Q: What does r2SCAN meta-GGA give for a (101̄1) slab of Ni₂Co₂Ru₃ [R3̄m, rhombohedral] (film thickness 8.9 Å)?
A: The surface energy γ is 2.45 J m-2.

Q: What does DFT-LDA give for the (001) surface of WPd4 [I4/m] (3.8 Å film) (remark: doubtful: it includes the strain energy of another functional's geometry)?
A: The surface energy γ is 2.45 J m-2.

Q: What does SevenNet-0 (machine-learned potential) give for the (10-10) surface of SrSn2Se3 [P-3m1] (14.8 Å film)?
A: The surface energy γ is 0.29 J m-2.

Task: estimate the N12 result for a (112̄0) slab of Ni2In-type NiFeGe (film thickness 8.0 Å) (remark: not the ground state; doubtful: it includes the strain energy of another functional's geometry).
Answer: surface energy γ 1.75 J m-2

Task: estimate the r2SCAN-L result for a (010) slab of AgPd₅Ca₆ [Cmmm, orthorhombic] (film thickness 22.3 Å) (remark: doubtful: it includes the strain energy of another functional's geometry).
Answer: surface energy γ 0.74 J m-2

Q: What does vdW-DF give for a (100) slab of Sn₂In₄Au₃ [I4̄m2, tetragonal] (film thickness 7.0 Å) (remark: doubtful: it includes the strain energy of another functional's geometry)?
A: The surface energy γ is 0.46 J m-2.

Task: estimate the HSE06 hybrid DFT result for a (110) slab of Ir₂O₂F₃ [C2/c, monoclinic] (film thickness 8.7 Å) (remark: doubtful: it includes the strain energy of another functional's geometry).
Answer: surface energy γ 1.68 J m-2

Task: estimate the DFT (PBEsol) result for the (100) surface of Ti2MoAl3 [Cmmm] (6.1 Å film).
Answer: surface energy γ 1.90 J m-2

Task: estimate the AM05 result for the (100) surface of MnAg3Se4 [I-42m] (5.8 Å film) (remark: doubtful: it includes the strain energy of another functional's geometry).
Answer: surface energy γ 0.29 J m-2

Task: estimate the N12 result for a (010) slab of BiRh₆Mg₅ [Cmmm, orthorhombic] (film thickness 6.6 Å) (remark: doubtful: it includes the strain energy of another functional's geometry).
Answer: surface energy γ 1.83 J m-2

Q: What does DFT (PBEsol) give for a (010) slab of InAgMg₂S₄ [Cm, monoclinic] (film thickness 10.1 Å)?
A: The surface energy γ is 0.49 J m-2.

Task: estimate the optB88-vdW result for a (110) slab of MoTi₃ [Imma, orthorhombic] (film thickness 6.8 Å) (remark: doubtful: it includes the strain energy of another functional's geometry).
Answer: surface energy γ 2.14 J m-2